Calculated properties

reaction of adsorbed RuOF₄ with adsorbed BH₂ to form adsorbed RuOF₃ and BH₂F on Ru(0001) by harmonic transition-state theory on optB88-vdW//rev-vdW-DF2 (remark: the same calculation in rev-vdW-DF2 missed its lab check on barriers; a bond is so stretched that an adsorbate may be little more than its pieces) -> log10 of the backward rate constant in site⁻¹ s⁻¹ at 300 °C and unit coverages -5.2
reaction IrCp(CO)2* → IrCp(CO)* + CO* on Ir(211) by harmonic transition-state theory on optB88-vdW//rev-vdW-DF2 (remark: the same calculation in rev-vdW-DF2 missed its lab check on barriers; it probably has a faster way to split) -> log10 of the backward rate constant in site⁻¹ s⁻¹ at 300 °C and unit coverages 6.5, log10 γ at 300 °C, γ = reaction probability per gas-surface collision 0.0
BN* dissociation to B* and N* on the Ni/Si-terminated NiSi(111) surface by harmonic transition-state theory on RPBE//rev-vdW-DF2 (remark: a lower minimum than the products' lies just after the saddle; the barrier may be far too high, as the path may not begin at the reactant's lowest pose) -> log10 of the backward rate constant in site⁻¹ s⁻¹ at 300 °C and unit coverages 2.4
reaction of Al(CH₃CH(CH₂)CH₃)3Cl* with Rh(PF₃)₂* to give Al(CH₃CH(CH₂)CH₃)2Cl* and Rh(CH₃CH(CH₂)CH₃)(PF₃)₂* on the Al/Rh-terminated (110) surface of RhAl by harmonic transition-state theory on optB88-vdW//rev-vdW-DF2 (remark: the same calculation in rev-vdW-DF2 missed its lab check on barriers; an adsorbate has partly split) -> log10 of the backward rate constant in site⁻¹ s⁻¹ at 300 °C and unit coverages -1.0
reaction Ti(CH3CH(CH3)O)2* + H* → Ti(CH3CH(CH3)O)* + CH3CH(CH3)OH* on Si-terminated C49-TiSi2(021) (axes a < c < b) by harmonic transition-state theory on rev-vdW-DF2 (remark: this method missed its lab check on barriers; only an estimate, as no saddle converged) -> log10 of the backward rate constant in site⁻¹ s⁻¹ at 300 °C and unit coverages 9.6
the reaction AlHBr* → AlH* + Br* on Mo(110) by harmonic transition-state theory on optB88-vdW//rev-vdW-DF2 (remark: the same calculation in rev-vdW-DF2 missed its lab check on barriers; no saddle, as the path falls straight to the products) -> log10 of the backward rate constant in site⁻¹ s⁻¹ at 300 °C and unit coverages 9.6
reaction Cu(dmap)* → Cu* + dmap* on Al-terminated θ-CuAl2(001), dmap: 1-dimethylamino-2-propoxide by harmonic transition-state theory on optB88-vdW//rev-vdW-DF2 (remark: the same calculation in rev-vdW-DF2 missed its lab check on barriers; the surface itself rearranges; the saddle has no imaginary mode on a rigid slab) -> log10 of the backward rate constant in site⁻¹ s⁻¹ at 300 °C and unit coverages 7.9
CHCHC* → CHC* + CH* on Si-terminated PtSi(011) (lattice parameters b < a < c) by harmonic transition-state theory on RPBE//rev-vdW-DF2 (remark: the surface itself rearranges) -> log10 of the backward rate constant in site⁻¹ s⁻¹ at 300 °C and unit coverages -0.2
dissociation step *RhH(PF₃)₂ → *RhH(PF₃) + *PF₃ on the (111) facet of Rh by harmonic transition-state theory on optB88-vdW//rev-vdW-DF2 (remark: the same calculation in rev-vdW-DF2 missed its lab check on barriers; a ligand is bound by another atom than usual) -> log10 of the backward rate constant in site⁻¹ s⁻¹ at 300 °C and unit coverages 10.9
the reaction SiCl3OC(CH3)(CHC(CH3)(O))* → acac* + SiCl3* on Si-terminated CoSi2(111), acac: acetylacetonate by harmonic transition-state theory on rev-vdW-DF2 (remark: this method missed its lab check on barriers; DFT didn't follow the whole path) -> log10 of the backward rate constant in site⁻¹ s⁻¹ at 300 °C and unit coverages -5.5, log10 γ at 300 °C, γ = reaction probability per gas-surface collision -8.6
reaction MoOCl₄* + SiI₃* → MoOCl₃* + SiClI₃* on the Si-terminated tetragonal MoSi₂(112) surface by harmonic transition-state theory on r²SCAN+rVV10//rev-vdW-DF2 (remark: the same calculation in rev-vdW-DF2 missed its lab check on barriers; an adsorbate has partly split; the surface itself rearranges; a much lower path may exist) -> log10 of the backward rate constant in site⁻¹ s⁻¹ at 300 °C and unit coverages -12.3
the reaction Co(CH2CCH2)(CO)2* → Co(CO)2* + CH2CCH2* on Co(0001) by harmonic transition-state theory on RPBE//rev-vdW-DF2 (remark: the program warned about an electronic state) -> log10 of the backward rate constant in site⁻¹ s⁻¹ at 300 °C and unit coverages 9.1